First-principles data

α-cristobalite SiO₂(101) (4.9 single silanols per nm²) with adsorbed O₃ (not dissociated, surface concentration 0.61E14 cm-2) was studied in RPBE-D3//r2SCAN+rVV10 (remark: the same calculation in r2SCAN+rVV10 missed its lab check), where its adsorption energy (negative if bound) equals -0.19 eV.
Al(N(CH₃)₂)(C₂H₅)₂ on the Al/Sc-terminated Al₃Sc(111) surface was studied in rev-vdW-DF2 (remark: this method missed its lab check), where its adsorption energy (negative if bound) equals -1.86 eV and its formation energy (against Al(s), CH4(g), NH3(g) and H2(g)) equals 2.60 eV.
SiMe3(NHSiMe3) adsorbed on Si(100)-(2×1), with one Cl on each dimer atom (not dissociated, surface concentration 0.85E14 cm-2) was studied in ωB97M-V//r2SCAN+rVV10 (remark: not checked against measurements), where its adsorption energy (negative if bound) equals -0.56 eV.
atomic I adsorbed on Ni-terminated δ-Ni2Si(100) (axes b < a < c) precovered with 6.7 I per nm² (1.05 nm² surface supercell) was studied in optB88-vdW//rev-vdW-DF2 (remark: the same calculation in rev-vdW-DF2 missed its lab check on clean surfaces), where its adsorption energy (negative if bound) equals -2.17 eV and its change in adsorption energy from the clean surface (positive if weaker) equals 0.89 eV.
Within rev-vdW-DF2, atomic Cl adsorbed on Al-terminated γ-TiAl(110) (remark: this method missed its lab check) is found to have an adsorption energy (negative if bound) of -3.61 eV and a formation energy (against HCl(g) and H2(g)) of -1.33 eV.
MeNH2 adsorbed on bare Ru(0001) (coverage 0.99 per nm², intact) was studied in r2SCAN+rVV10 (remark: this method missed its lab check), where its adsorption energy (negative if bound) equals -1.52 eV.
Within r2SCAN+rVV10, CO adsorption on fluorinated rutile-phase TiO₂(110) (5.2 F_t and 5.2 F_br per nm²) (not dissociated, surface concentration 0.87E14 cm-2) (remark: not checked against measurements; depends on the slab's thickness; the surface is metastable, as it has a lower form) is found to have an adsorption energy (negative if bound) of -0.14 eV.
Within optB88-vdW//rev-vdW-DF2, NO adsorbed on Co/Si-terminated CoSi(100) precovered with 15.4 Si per nm² (1.17 nm² cell) (remark: the same calculation in rev-vdW-DF2 missed its lab check on clean surfaces; the surface itself rearranges) is found to have an adsorption energy (negative if bound) of -2.89 eV and a change in adsorption energy from the clean surface (positive if weaker) of -0.42 eV.
Within rev-vdW-DF2//r2SCAN+rVV10, pyridine adsorbed on bare AlN(10-10) (not dissociated, surface concentration 1.08E14 cm-2) (remark: not checked against measurements) is found to have an adsorption energy (negative if bound) of -1.82 eV.
CH₃NCNCH₃(ads) on CoSi₂(111) with Si termination and a precoverage of 16.1 Si/nm² (1.12 nm² surface supercell) was studied in r2SCAN+rVV10//rev-vdW-DF2 (remark: the same calculation in rev-vdW-DF2 missed its lab check on clean surfaces), where its adsorption energy (negative if bound) equals -1.86 eV and its change in adsorption energy from the clean surface (positive if weaker) equals 0.96 eV.
Hf(NEtMe)4 adsorbed on bare β-Mo2N(001) (not dissociated, surface concentration 0.69E14 cm-2) was studied in vdW-DF2 (remark: the same calculation in r2SCAN+rVV10 missed its lab check; the surface is metastable, as it has a lower form), where its adsorption energy (negative if bound) equals -2.01 eV.
N₂* on Si-terminated HfSi(210) (cell axes b < c < a) was studied in rev-vdW-DF2 (remark: this method missed its lab check), where its adsorption energy (negative if bound) equals -0.72 eV and its formation energy (against NH3(g) and H2(g)) equals 0.96 eV.